Calculated properties

ordered Sc$_{0.8}$In$_{0.2}$N in C2/m, No. 12; PET-MAD-S 1.6 (machine-learned potential); shear modulus (Hill average): 140.0 GPa; Young's modulus (Hill average): 336.9 GPa; Poisson's ratio (Hill average): 0.203; longitudinal speed of sound in a polycrystal: 8.473 km/s; transverse speed of sound in a polycrystal: 5.170 km/s; elastic Debye temperature: 751.8 K
BiIn$_{2}$GaO$_{6}$ in R3, No. 146; MACE-MPA-0+D3(BJ) (machine-learned potential); shear modulus (Hill average): 58.46 GPa; Young's modulus (Hill average): 154.3 GPa; elastic constant C11: 253.8 GPa; elastic constant C12: 136.1 GPa; elastic constant C13: 89.67 GPa; elastic constant C33: 183.1 GPa
ordered InP$_{0.25}$Sb$_{0.75}$ in Pmm2, No. 25; r²SCAN; shear modulus (Hill average): 24.73 GPa; Young's modulus (Hill average): 63.31 GPa; Poisson's ratio (Hill average): 0.280; Vickers hardness (empirical estimate): 3.733 GPa; longitudinal speed of sound in a polycrystal: 3.857 km/s; transverse speed of sound in a polycrystal: 2.132 km/s
Hf2Ti5N7 in C2/m, C2/m order with 52% unlike pairs; GFN1-xTB (tight binding); shear modulus (Hill average): 107.8 GPa; Young's modulus (Hill average): 277.2 GPa; Poisson's ratio (Hill average): 0.286; longitudinal speed of sound in a polycrystal: 6.423 km/s; transverse speed of sound in a polycrystal: 3.515 km/s; elastic Debye temperature: 552.0 K
Cd4Zn2S3Se3 in P3m1; PET-OMAD-S+D3(BJ) (machine-learned potential); shear modulus (Hill average): 18.35 GPa; Young's modulus (Hill average): 50.17 GPa; elastic constant C11: 84.98 GPa; elastic constant C12: 51.69 GPa; elastic constant C13: 45.73 GPa; elastic constant C33: 112.6 GPa
CdHgSeTe in Pmm2; Stillinger-Weber (force field); shear modulus (Hill average): 19.91 GPa; Young's modulus (Hill average): 52.31 GPa; Poisson's ratio (Hill average): 0.314; longitudinal speed of sound in a polycrystal: 3.234 km/s; transverse speed of sound in a polycrystal: 1.686 km/s; elastic Debye temperature: 179.2 K
SnCl4 in P-43m; LDA; shear modulus (Hill average): 6.69 GPa; Young's modulus (Hill average): 17.10 GPa; elastic constant C11: 18.63 GPa; elastic constant C12: 9.85 GPa; elastic constant C44: 8.88 GPa
ilmenite-type magnesium metagermanate in R$\bar{3}$, No. 148; GGA-PBE; shear modulus (Hill average): 92.21 GPa; Young's modulus (Hill average): 232.9 GPa; elastic constant C11: 333.9 GPa; elastic constant C12: 127.5 GPa; elastic constant C13: 73.13 GPa
ordered CdSe$_{0.8}$Te$_{0.2}$ in I$\bar{4}$m2, No. 119; PET-MAD-S 1.6 (machine-learned potential); shear modulus (Hill average): 15.62 GPa; Young's modulus (Hill average): 42.04 GPa; elastic constant C11: 71.18 GPa; elastic constant C12: 26.31 GPa; elastic constant C13: 39.17 GPa; elastic constant C33: 56.17 GPa
L12 NiAu$_{3}$ in Pm$\bar{3}$m, No. 221; PET-OMat-S (machine-learned potential); shear modulus (Hill average): 25.10 GPa; Young's modulus (Hill average): 71.24 GPa; elastic constant C11: 165.5 GPa; elastic constant C12: 138.0 GPa; elastic constant C44: 37.51 GPa; Poisson's ratio (Hill average): 0.419
NaCuO in P4/mmm, No. 123; MACE-MPA-0 (machine-learned potential); shear modulus (Hill average): 34.45 GPa; Young's modulus (Hill average): 85.77 GPa; highest zone-centre vibration of the computed cell: 715.5 cm⁻¹; Poisson's ratio (Hill average): 0.245; longitudinal speed of sound in a polycrystal: 5.190 km/s; transverse speed of sound in a polycrystal: 3.017 km/s
SnSiN$_{2}$O in Cc, No. 9; MACE-MPA-0 (machine-learned potential); shear modulus (Hill average): 44.12 GPa; Young's modulus (Hill average): 109.5 GPa; Poisson's ratio (Hill average): 0.240; longitudinal speed of sound in a polycrystal: 5.599 km/s; transverse speed of sound in a polycrystal: 3.273 km/s; elastic Debye temperature: 434.4 K
Hf$_{2}$Zr$_{2}$C$_{3}$N in R$\bar{3}$m, No. 166; PET-MAD-S 1.6 (machine-learned potential); shear modulus (Hill average): 155.7 GPa; Young's modulus (Hill average): 377.9 GPa; elastic constant C11: 423.8 GPa; elastic constant C12: 114.2 GPa; elastic constant C13: 124.5 GPa; elastic constant C33: 402.4 GPa
FePtPd$_{3}$Ni$_{3}$ in P$\bar{4}$m2, No. 115; EAM (force field); shear modulus (Hill average): 50.27 GPa; Young's modulus (Hill average): 137.7 GPa; elastic constant C11: 205.8 GPa; elastic constant C12: 164.4 GPa; elastic constant C13: 155.3 GPa; elastic constant C33: 215.8 GPa
SnGeBi4Se8 in C2/m; GFN1-xTB (tight binding); shear modulus (Hill average): 19.99 GPa; Young's modulus (Hill average): 53.29 GPa; Poisson's ratio (Hill average): 0.333
BaCaHf$_{2}$O$_{6}$ in Pmm2, No. 25; SevenNet-0 (machine-learned potential); shear modulus (Hill average): 75.15 GPa; Young's modulus (Hill average): 192.4 GPa; Poisson's ratio (Hill average): 0.280; longitudinal speed of sound in a polycrystal: 5.830 km/s; transverse speed of sound in a polycrystal: 3.222 km/s; elastic Debye temperature: 438.7 K
tetragonal ordered In0.25Ga0.25Al0.5Sb in P-4m2, No. 115; PET-MAD-S 1.6 (machine-learned potential); shear modulus (Hill average): 24.74 GPa; Young's modulus (Hill average): 63.35 GPa; elastic constant C11: 86.48 GPa; elastic constant C12: 20.78 GPa; elastic constant C13: 36.85 GPa; elastic constant C33: 70.27 GPa
γ-manganese selenide; GGA-PBE (remark: not the ground state); shear modulus (Hill average): 13.08 GPa; Young's modulus (Hill average): 36.14 GPa; elastic constant C11: 69.09 GPa; elastic constant C12: 43.80 GPa; elastic constant C13: 39.27 GPa; elastic constant C33: 72.09 GPa
cristobalite-type BAsO4 in I-4; PET-OMat-S (machine-learned potential); shear modulus (Hill average): 43.42 GPa; Young's modulus (Hill average): 102.1 GPa; elastic constant C11: 113.6 GPa; elastic constant C12: -11.00 GPa; elastic constant C13: 44.04 GPa; elastic constant C33: 108.8 GPa
Ni$_{4}$AuCuSn$_{2}$ in R$\bar{3}$m, No. 166; MACE-MPA-0 (machine-learned potential); shear modulus (Hill average): 26.58 GPa; Young's modulus (Hill average): 75.40 GPa; elastic constant C11: 238.5 GPa; elastic constant C12: 125.9 GPa; elastic constant C13: 106.5 GPa; elastic constant C33: 234.0 GPa
AuCuSn8 in C222; PET-OMat-S (machine-learned potential); shear modulus (Hill average): 10.69 GPa; Young's modulus (Hill average): 29.83 GPa
ordered Pb$_{3}$P$_{0.5}$As$_{1.5}$ in R$\bar{3}$m, No. 166; PET-MAD-S 1.6 (machine-learned potential); shear modulus (Hill average): 4.32 GPa; Young's modulus (Hill average): 12.49 GPa; elastic constant C11: 45.39 GPa; elastic constant C12: 35.88 GPa; elastic constant C13: 36.94 GPa; elastic constant C33: 41.52 GPa
mercuric sulfate (HgSO$_{4}$) in Pmn2$_{1}$, No. 31; GGA-PBEsol; shear modulus (Hill average): 19.37 GPa; Young's modulus (Hill average): 52.80 GPa
Sc$_{3}$Y$_{2}$AlN$_{6}$ in P3m1, No. 156; PET-MAD-S 1.6 (machine-learned potential); shear modulus (Hill average): 52.53 GPa; Young's modulus (Hill average): 138.9 GPa; elastic constant C11: 185.2 GPa; elastic constant C12: 142.9 GPa; elastic constant C13: 85.90 GPa; elastic constant C33: 183.3 GPa
Hf$_{4}$ZrCN$_{4}$ in R3m, No. 160; PET-OMat-S (machine-learned potential); shear modulus (Hill average): 145.0 GPa; Young's modulus (Hill average): 362.1 GPa; elastic constant C11: 428.6 GPa; elastic constant C12: 139.3 GPa; elastic constant C13: 156.9 GPa; elastic constant C33: 398.0 GPa
Mg$_{4}$ZrSiO$_{8}$ in C2/m, No. 12; SevenNet-l3i5 (machine-learned potential); shear modulus (Hill average): 68.14 GPa; Young's modulus (Hill average): 175.8 GPa; Poisson's ratio (Hill average): 0.290; longitudinal speed of sound in a polycrystal: 7.920 km/s; transverse speed of sound in a polycrystal: 4.306 km/s; elastic Debye temperature: 640.8 K
CuPt-ordered InP$_{0.5}$As$_{0.5}$; PET-OMat-S+D3(BJ) (machine-learned potential); shear modulus (Hill average): 28.04 GPa; Young's modulus (Hill average): 72.54 GPa; elastic constant C11: 102.1 GPa; elastic constant C12: 39.65 GPa; elastic constant C13: 33.17 GPa; elastic constant C33: 110.4 GPa
Y3Sc2InN6 in P2/m; PET-OMat-S (machine-learned potential); shear modulus (Hill average): 108.0 GPa; Young's modulus (Hill average): 264.6 GPa; Poisson's ratio (Hill average): 0.225; longitudinal speed of sound in a polycrystal: 7.304 km/s; transverse speed of sound in a polycrystal: 4.351 km/s; elastic Debye temperature: 602.6 K
CdS$_{2}$ in Pa$\bar{3}$, No. 205, at the lattice parameters of ZnS$_{2}$; GGA-PBEsol; shear modulus (Hill average): 33.33 GPa; Young's modulus (Hill average): 93.80 GPa; elastic constant C11: 237.6 GPa; elastic constant C12: 134.2 GPa; elastic constant C44: 24.66 GPa
t-tellurium; LDA; shear modulus (Hill average): 24.65 GPa; Young's modulus (Hill average): 61.25 GPa; energy relative to the P3121 structure: 0.00 meV/atom; Poisson's ratio (Hill average): 0.243; vs measured: shear modulus 16.67 GPa (A8, approximate), Young's modulus 41 GPa, Poisson's ratio 0.33 (hexagonal)
Pb2CdI6 in P3m1; rev-vdW-DF2; shear modulus (Hill average): 6.93 GPa; Young's modulus (Hill average): 18.01 GPa; elastic constant C11: 28.03 GPa; elastic constant C12: 12.75 GPa; elastic constant C13: 8.93 GPa
CeYCo$_{4}$Si$_{4}$ in C2/m, No. 12; PET-OMat-S (machine-learned potential); shear modulus (Hill average): 88.73 GPa; Young's modulus (Hill average): 219.5 GPa